DFT results

A neutral Ti vacancy (VTi) in titanium monosilicide (space group Pnma, orthorhombic) (chemical potentials bounded by the elemental phases or spontaneous vacancy formation, competing compounds not considered) was studied in optB86b-vdW on r2SCAN geometries (remark: not checked against measurements), where its formation energy in the Ti-rich limit equals 3.26 eV and its formation energy in the Si-rich limit equals 1.71 eV. polar Pca21 ZrO2 containing 6.25 Al atoms per 100 cation sites and 1.56 compensating vacancies per 100 O sites (dopants successively filling adjacent cation sheets normal to [001]) (fully relaxed Zr30Al2O63 supercell, single-domain, x_1 along the long axis and x_3 along P, with P referenced to fluorite) was studied in PBEsol (remark: not checked against measurements), where its d33 piezoelectric coefficient equals -2.0 pm/V, its d31 piezoelectric coefficient equals -3.5 pm/V, its d32 piezoelectric coefficient equals -2.5 pm/V, its d15 piezoelectric coefficient equals -3.8 pm/V, its d24 piezoelectric coefficient equals 10.6 pm/V and its substrate-clamped piezoelectric response d33,f along c equals -3.83 pm/V. Within r2SCAN ΔSCF on HSE06 geometries, a Si atom (bonded to 1 O at 1.65 Å and 3 Si at 2.33 to 2.37 Å; bonded to the added O; 1.9 Å into the Si from the Si/SiO2 interface at the channel's upper face) at interstitial O (charge 0; 0.8 Å into the Si from the Si/SiO2 interface at the channel's upper face) in a stack of HfO2/SiO2 (IL)/Si(001) (remark: atoms' shifts narrowly missed their lab check; one small model of the interface; the frozen core made Si's shifts 12% too large in test molecules) is found to have a ΔBE(Si 2p) vs. the interior mean of defect-free Si of 0.69 eV. Within r2SCAN ΔSCF on r2SCAN+rVV10 geometries, a surface Y atom (bonded to 5 O; 1.6 Å below the adsorbate-free surface's top heavy atom; one of 2 alike) beside the adsorbed product of the step O-H* + AlMe3 → O-AlMe2* + CH4 on hydroxylated cubic bixbyite Y2O3(111) (3.1 bridging OH/nm²) (0.52 nm⁻² coverage) (remark: its lab check passed, but had no case like this; the product may have lower forms; less sure for a transition metal in a compound) is found to have an Y 3d5/2 core-level shift with respect to the substrate line of 0.23 eV, an Y 3d5/2 initial-state shift vs. the substrate line of 0.24 eV and an Y 3d5/2 final-state shift vs. the substrate line of -0.01 eV. Al on Zr's site next to W on Hf's site in HfZrO4 (space group Pc) (polar orthorhombic phase, Hf and Zr in alternate (001) planes, charge -1, spin 1, about C1 symmetry, nucleus: Al with 6 O at 1.89 to 2.08 Å, part of the defect, 3.19 Å from the atom with the most spin) was studied in DD-PBE0 on HSE06 geometries, where its ²⁷Al nuclear quadrupole coupling constant (NQCC) equals 2.53 MHz and its N↑ − N↓ in the atom's Voronoi cell equals 0.005 electrons. Within spin-polarized r2SCAN+rVV10 on geometries relaxed without spin, an orthorhombic (Pca2_1) Hf0.5Zr0.5O2(001) ferroelectric capacitor with Ta-terminated TaN(111) electrodes at zero bias (film: 8 cation layers of ordered alloy, electrodes: rock-salt TaN strained to film, model: abrupt and single-domain, P reference: cubic fluorite, top interface: 1/2 O added per outermost cation, P direction: toward top) (remark: the same calculation in HSE06 missed its lab check; an electrode reconstructed) is found to have an electron Schottky barrier height with polarization pointing away from the interface of 1.03 eV, an electron Schottky barrier height with polarization pointing toward the interface of 1.09 eV, a hole barrier height for polarization directed away from the interface of 3.59 eV and a depth of the valence-band maximum below the electrode Fermi level (P toward the interface) of 3.53 eV. Within optB88-vdW//rev-vdW-DF2, the decomposition of surface-bound HCOOH to surface-bound HCOO and H on Mo(321) with 3.6 coadsorbed N(CH3)2 per nm² (cell cross-section 1.11 nm^2) (remark: not checked against measurements) is found to have a reaction energy with each species adsorbed separately of -1.42 eV. Within HSE06, the C–C complex (CN–CN) in sinoite (disilicon dinitride oxide) (lowest-energy structure taken separately for each charge) (remark: the supercell may bias an open shell's anisotropy; not checked against measurements) is found to have an E_f(strained) − E_f(unstrained) for q = -1 at E_F = E_VBM, hydrostatic ΔV/V_0 = -1.5% of 157 meV, an E_f(strained) − E_f(unstrained) for q = -1 at E_F = E_VBM, hydrostatic ΔV/V_0 = +1.5% of -161 meV, a change in defect formation energy at -2% biaxial strain in the (001) plane for charge state -1, with the Fermi level at the VBM of 254 meV, a change in defect formation energy at +2% biaxial strain in the (001) plane for charge state -1, with the Fermi level at the VBM of -292 meV, a ΔE_f (q = -1, E_F = E_VBM) at -1% strain under uniaxial stress along [100] of 51 meV and a ΔE_f (q = -1, E_F = E_VBM) at +1% strain under uniaxial stress along [100] of -59 meV.